Simulation summary

## HfZrO4 (Pc), Sr on Hf's site next to a vacancy of O, polar orthorhombic phase, Hf and Zr in alternate (001) planes, charge -1, spin 1/2, on the O site with 2 Hf and 1 Zr at a mean 2.11 Å, about C1 symmetry, nucleus: O with 2 Hf at 2.12 to 2.24 Å and 2 Zr at 2.15 to 2.21 Å, 2.21 Å from the atom with the most spin
r2SCAN on HSE06 geometries results
remark: in a test radical the isotropic part was over 25% off the all-electron value
¹⁷O isotropic hyperfine coupling constant: -12.7 MHz
¹⁷O dipolar hyperfine coupling T (A∥ = a_iso + 2T): -1.62 MHz

## amorphous In-Ga mixed oxide with a molar In-to-Ga ratio of 1:5, O atom (neighbours Ga at 1.85 Å (which has 4 O), Ga at 1.97 Å (5 O), In at 2.07 Å (4 O)), defect-free, quenched sample 7, 1 eV broadening, energy scale calibrated to ZnO's measured peak
LAK with a full core hole on r2SCAN geometries results
remark: not checked against measurements; a learned potential made the glass
O K-edge absorption cross section at the 1st of 2 peaks: 1.18 Mb
O K-edge absorption cross section at the 2nd of 2 peaks: 0.81 Mb

## alpha-quartz SiO2 (P3221), Hf incorporated on the Si sublattice complexed with Cu in an interstitial position (Hf_Si–Cu_i), charge 0, spin 1/2, about C1 symmetry, nucleus: Si with 4 O at 1.59 to 1.62 Å, 4.72 Å from the atom with the most spin
DD-PBE0 on HSE06 geometries results
remark: this charge is never the stable one; the isotropic part lacks core polarization
Fermi-contact hyperfine coupling a for silicon-29: -6.64 MHz
²⁹Si dipolar hyperfine coupling T (A∥ = a_iso + 2T): -0.36 MHz

## amorphous In-Ga mixed oxide with a molar In-to-Ga ratio of 1:1, In atom (neighbours O at 2.13, 2.15, 2.16, 2.17, 2.19 and 2.31 Å; nearest metal Ga at 2.95 Å; 2.83 Å from the defect) at interstitial H (charge +1; as a hydroxyl; nearest metals Ga at 2.5 Å, In at 2.6 Å, Ga at 2.6 Å, Ga at 2.7 Å and In at 2.8 Å)
r²SCAN results
remark: such values missed their lab check, which had only other elements; a learned potential made the glass; includes a lasting rearrangement of the glass
¹¹⁵In quadrupolar coupling constant C_Q: -161 MHz
electric field gradient asymmetry parameter: 0.35

## hafnium–thallium neutral-atom pair in isolation, lowest electronic state found, head-on collision, by centre-of-mass energy
scalar-relativistic MP2 results
remark: not checked against measurements; lacks spin-orbit coupling, which matters here; less sure, as one determinant describes the pair poorly
closest-approach distance at 30 eV: 1.571 angstrom

## threefold-coordinated Si atom with one dangling bond and three O neighbours, near the interface between SiO2 and Si0.5Ge0.5(001) strained to the Si lattice, 3.6 Å into the amorphous SiO2 from interface 2, total charge 0, reaction: Si-H + NH3 → Si-NH2 + H2
r2SCAN+rVV10 results
remark: one path at one site in one model; not checked against measurements
transition state (TS) energy with the non-interacting neutral passivated defect and NH3 gas molecule as the reference: 1.15 eV

## Zr (P63/mmc), Ir at a substitutional site (Ir_Zr)
optB86b-vdW on r2SCAN geometries results
remark: not checked against measurements
Ir defect formation energy (reference: elemental bulk Ir): -0.69 eV

## reaction CH3OH* → CH3* + OH* on Ir(111) precovered with 2.5 Me-amd per nm², 1.61 nm² cell, Me-amd: N,N'-dimethylacetamidinate
optB88-vdW//rev-vdW-DF2 results
remark: not checked against measurements
surface reaction energy ΔE, each adsorbate in its own cell: -0.04 eV

## amorphous In-Zn oxide (In:Zn = 2:1), O atom (bonded to 2 In and 2 Zn; 3.63 Å from the defect) at interstitial H (charge +1; as a hydroxyl; nearest metals Zn at 2.5 Å, In at 2.6 Å, In at 2.7 Å, In at 3.1 Å and Zn at 3.1 Å)
LAK on r2SCAN geometries results
remark: such values missed their lab check; a learned potential made the glass; includes a lasting rearrangement of the glass; the sign means little, as η is near 1
C_Q(¹⁷O): 2.12 MHz

## Al(CH3O)(CH3)2* → Al(CH3O)(CH3)* + CH3* on aluminum-terminated D0₂₃-phase ZrAl3(110)
RPBE//rev-vdW-DF2 results
remark: this method puts whole depositions too far uphill
surface reaction energy ΔE, each adsorbate in its own cell: -0.26 eV

## bare GaN(10-10) surface, reacted GeH4 (split into GeH3 (on N) and H (on Ga)), coverage 1.01 per nm²
r2SCAN on r2SCAN+rVV10 geometries results
remark: other products may be lower
ΔE_vac relative to the adsorbate-free surface: -0.28 eV

## pyridine/Au(111), clean surface, coverage 0.86 per nm², intact
rev-vdW-DF2 results
remark: the same calculation in r2SCAN+rVV10 missed its lab check; the real surface's reconstruction is left out
adsorption energy E_ads (negative = exothermic): -0.74 eV

## reaction Mo(N(CH3)2)4(NH3)* → Mo(N(CH3)2)3(NH3)* + N(CH3)2* on Mo/N-terminated β-Mo2N(001)
optB88-vdW//rev-vdW-DF2 results
remark: the same calculation in rev-vdW-DF2 missed its lab check; only an estimate, as no saddle converged
barrier height from the adsorbed reactant to the transition state: 0.22 eV

## fluorinated (-111) facet of m-HfO2 (θ_F = 18.3 nm⁻²), O atom (bonded to C, and to Hf of the surface) of intact adsorbed acetone, coverage 0.76 per nm²
PBEsol ΔSCF on r2SCAN+rVV10 geometries results
remark: not checked against measurements; the surface is metastable, as it has a lower form; a bond of the surface opens
core-level O 1s binding-energy shift (relative to O bonded to C in gaseous acetone): 1.51 eV

## amorphous In-Ga mixed oxide with a molar In-to-Ga ratio of 2:1, In atom (with a share of the trapped electrons; neighbours O at 2.21, 2.25, 2.31, 2.35 and 2.40 Å; nearest metal In at 2.84 Å; 5.91 Å from the defect) at interstitial H (charge -1; as a hydroxyl; nearest metals In at 2.5 Å, In at 2.6 Å, In at 2.7 Å, Ga at 2.8 Å and Ga at 3.1 Å)
HSE06 on r2SCAN geometries results
remark: such values missed their lab check, which had only other elements; a learned potential made the glass; metals trap two of the electrons, and in HSE06 such forms are almost never as stable as charge +1; includes a lasting rearrangement of the glass
¹¹⁵In quadrupolar coupling constant C_Q: -248 MHz
electric field gradient asymmetry parameter: 0.17

## hydroxylated (001) surface of anatase TiO2 with 4.7 terminal OH groups per nm², O atom (bonded to C and Hf) of intact adsorbed Hf(OMe)4, coverage 0.78 per nm²
r2SCAN on r2SCAN+rVV10 geometries results
remark: the real surface's full reconstruction is left out
initial-state Bader charge of O (no core hole): -1.21 e
Bader charge on O in the core-hole state, including the charge of the hole: -0.70 e
screening electrons gained by the adsorbate with the core hole (Bader count, which overstates charge transfer): 0.26

## Sc substituting for one Si atom at a depth of 1.9 Å in Si-terminated TaSi2(10-12)
BEEF-vdW on rescaled rev-vdW-DF2 geometries results
remark: the same calculation in rev-vdW-DF2 missed its lab check on pure metals
ΔE_sub (Sc from Sc(s), Si to Si(s)): 1.70 eV
energy change on moving the impurity to this site from an equivalent site 4.2 Å below the surface: 0.33 eV

## interstitial Pt solute atom in hydrogenated amorphous silicon carbonitride SiCN:H (39% H), charge 0, mean over cells' lowest sites
DD-PBE0 on r2SCAN geometries results
remark: not checked against measurements; the glass is a bond-switching model
solution energy relative to a free Pt atom: -4.30 eV

## monoclinic ZrO2, Rh incorporated on the Zr sublattice (Rh_Zr), charge +1, spin 1, about C1 symmetry, nucleus: O with 4 Zr at 2.14 to 2.29 Å, 3.71 Å from the atom with the most spin
PBEsol on HSE06 geometries results
¹⁷O isotropic hyperfine coupling constant: -2.12 MHz
¹⁷O dipolar hyperfine coupling T (A∥ = a_iso + 2T): -1.40 MHz
eQV_zz/h at the ¹⁷O nucleus: -0.86 MHz
Voronoi spin population of the atom: 0.019 electrons

## clean InSb (110), reaction Zn(C2H5)2(g) → ZnC2H5* + C2H5* (dissociative adsorption; ZnC2H5 goes to the Sb atom and C2H5 to the In atom) at two bonded surface atoms (bare In and bare Sb), 1.80 nm² cell
r2SCAN+rVV10 results
bond distance of the new Zn-Sb bond in the product state: 2.51 angstrom
bond distance of the new C-In bond in the product state: 2.20 angstrom

## gaseous Mo(CO)5(SMe2), name: pentacarbonyl(dimethyl sulfide)molybdenum
B2GP-PLYP-D3(BJ)//ωB97X-D3(BJ) results
remark: not checked against measurements
vertical ionization potential: 7.85 eV
adiabatic IE: 7.63 eV
VEA: 0.09 eV
adiabatic electron affinity (anion is a weakly bound complex of fragments): 0.62 eV
VDE of the anion (dissociated into weakly bound fragments): 2.29 eV

## transition state 1 of the In(OH)2(H2O)-OIn(OH)2(H2O) + H2PO4⁻ reaction in water (In–O scission, cluster model of In2O3), 3 further explicit waters, etchant at 1 mol/L, a path on which the metal first binds the new group; at this point: In-O forms and H transfer
ωB97M-V/SMD//B3LYP-D4 results
Wiberg bond order (WBO) of the indium–oxygen bond to the leaving group: 0.38
central In atomic charge (IAO): 1.55 e
leaving-oxygen IAO charge: -0.90 e
Wiberg bond order of the In–O bond being formed: 0.12

## beta-Si3N4, vacant Si lattice site, charge -4
PBEsol (partly with r2SCAN force constants) + T-matrix results
remark: not checked against measurements; the defect's scattering is probably a little low; a charged defect's resonance can depend on the cell's size; this method makes the pure crystal's conductivity far too high; a lower structure may have been missed; this charge state may not be the stable one
lowest resonant phonon-scattering frequency, sharp or broad, from the scattering phase shifts: 4.7 THz

## Al1 Sb1 (F-43m), H incorporated on the Sb sublattice (H_Sb), neutral, H relaxed off the site, like an interstitial beside a vacancy
PBEsol results
remark: rough, as an atom is too loosely held to be harmonic
H–Al stretching force constant for the nearest Al among the neighbors of H and of its initial site: 9.6 eV/Å²
H–Al bond-stretching force constant k (2nd–3rd closest Al among the neighbours of H and of its original site): -0.3 eV/Å²
k_stretch(H–Al) for the 4th closest Al to H among those adjacent to it or to its initial site: -0.2 eV/Å²
H–Sb bond-stretching force constant k (2 closest Sb among the neighbours of H and of its original site): 0.4 eV/Å²